Crystal  Symmetry  Case  Theory  Result
Ni3CuO  Pm-3m  -  DFT-PBEsol  mean atomic volume 10 Å3/atom
Ni2CoAgIn2  Amm2  lattice parameters set to Ni2AuAgIn2 values  DFT-PBEsol  D(E) averaged from about 0.2 eV below to about 0.2 eV above EF 0.927 states/eV per atom; electron spin polarization in an energy window around EF -46.67 %; maximum site-projected spin moment 1.836 Bohr magnetons